At the MACE-MPA-0+D3(BJ) (machine-learned potential) level, YSc2N3 [C2/m] (+1% biaxial strain in the (001) plane) shows a lowest optical-branch frequency at the BZ center (negative for an imaginary mode) of 168.6 cm-1. According to PET-OMAD-S+D3(BJ) (machine-learned potential), GaIn3SSe3 [P3m1] has a formation energy per atom of -0.47 eV atom⁻¹.